Computed values

[HSE06@PBE] ordered Cd₀.₅Zn₀.₅SiS₃ (R3, No. 146), +3.38% [112̄0]/[11̄00] shear strain: calculated energy band gap = 2.3 eV
[MACE-MPA-0 (machine-learned potential)] SrGeN₂ (P4/nmm, No. 129): heat of formation = -0.4 eV/atom
[PBE] CaTiCo₁₀ (P6/mmm, No. 191), (0001) biaxial strain, ε = -1.5% (remark: doubtful): unit cell dimension a = 4.702 Å, cell parameter along the c axis = 8.040 Å, density = 7.306 g/cm³, average distance from each atom to its closest neighbor = 2.436 Å, min. Ca–1NN distance = 2.715 Å, longest Ca bond length in the first coordination shell = 2.715 Å
[PET-MAD-S 1.6 (machine-learned potential)] AuCu3-type ThSn₃, (001) biaxial strain, ε = -1%: lowest optical phonon frequency at Γ (imaginary shown as negative) = 60.92 cm⁻¹
[PBE] ordered MgSe₀.₂₅Te₀.₇₅ (P3m1, No. 156) (remark: doubtful: it includes the strain energy of another functional's geometry): heat of formation = -1.0 eV/atom
[r2SCAN] strontium magnesium tungstate (Sr₂MgWO₆) (I4/m, No. 87): cell volume per atom = 12 Å³/atom
[PBE] AuIn (P4/mmm), started as Cmmm: C44 = 4.71 GPa, energy relative to the P4/mmm phase = -2.32 meV per atom, isotropic Poisson ratio (VRH) = 0.458, polycrystalline P-wave velocity = 2.518 km/s, transverse sound velocity v_t of the polycrystalline aggregate = 0.703 km/s, Θ_D (elastic) = 86.04 K
[PBEsol] Mn₂CoPtNi₄ (Pmm2, No. 25): heat of formation = -0.1 eV/atom
[PET-MAD-S 1.6 (machine-learned potential)] YScN₂ (P3m1, No. 156): C44 = 137.4 GPa, isotropic Poisson ratio (VRH) = 0.179, polycrystalline P-wave velocity = 8.133 km/s, transverse sound velocity v_t of the polycrystalline aggregate = 5.085 km/s, Θ_D (elastic) = 709.5 K
[PBE+D3(BJ)] Sn₃ZnO₄ (Pmm2, No. 25), -2.25% (001) biaxial strain, out-of-plane dimension fixed: average distance from each atom to its closest neighbor = 2.108 Å, min. O–1NN distance = 1.980 Å, longest O bond length in the first coordination shell = 2.226 Å
[rSCAN] Hf₃NbN₄ (R3̄m, No. 166): N(E) within ~0.2 eV of E_F = 0.327 states/eV per atom
[r2SCAN] ordered Cd₀.₂Hg₀.₄Zn₀.₄S (Imm2, No. 44), (010) biaxial strain, ε = +1.5%: directional harmonic mean hole mass ⟨1/m_h*⟩⁻¹ = 0.282 m_0, strain energy per atom = 2.985 meV per atom, average in-plane normal stress (+ tensile, − compressive) = 1.443 GPa
[PBE] Ba₄SbNbS₈ (C2/m, No. 12), uniaxially strained by -1.2% along [010]: cell volume per atom = 28 Å³/atom
[PBE] SnGe2Si2 (R3m), -3.6% biaxial strain in the (0001) plane: calculated energy band gap = 0.0 eV
[PBE] Hf3N4 (Fd-3m) (remark: doubtful): average ε_∞ = 8.654, directionally averaged long-wavelength refractive index = 2.942
[PBE+D3(BJ)] VReS₂Te₂ (P6̄m2, No. 187): cell volume per atom = 19 Å³/atom
[r2SCAN] TaNb₂AsO₁₀ (Pm, No. 6), 4 GPa: effective mass of electrons = 0.73 m_0
[LDA] cubic barium metastannate (Pm3̄m, No. 221): effective mass of electrons = 0.15 m_0; vs expt.: BaSnO3 (cubic perovskite, Pm-3m): electron mass 0.36 m_e (film, 7.6e+20 carriers per cm³, heavily n-type doped, nonparabolic band)
[PBE+D3(BJ)] cadmium dibromide (CdBr₂) (R3̄m, No. 166), in the unit cell of CdCl₂: average distance from each atom to its closest neighbor = 2.735 Å, average distance from the Br site to its 3 nearest neighbors = 2.735 Å
[PBE] wurtzite boron nitride, +1.5% (0001) biaxial strain, out-of-plane dimension fixed: lowest optical phonon frequency at Γ (imaginary shown as negative) = 472.6 cm⁻¹
[PBE+D3(BJ)] WSTe (P6̄m2, No. 187), (0001) biaxial strain, ε = -2.4%: cell volume per atom = 20 Å³/atom
[MACE-MPA-0 (machine-learned potential)] Ru₃Co₃Ni (R3m, No. 160), uniaxially strained by -1.5% along [0001]: cell volume per atom = 12 Å³/atom
[PBEsol] Ba₃HfSn₂O₉ (P4/mmm, No. 123), uniaxially strained by -0.5% along [110]: mean lateral strain ε_lat = 0.123 %
[PBE] ordered TiTa₀.₅Nb₀.₅Ru₂ (P4/mmm, No. 123), uniaxially strained by +1% along [110]: strain energy per atom = 0.663 meV per atom, stress along the uniaxial loading direction (positive for tension) = 1.312 GPa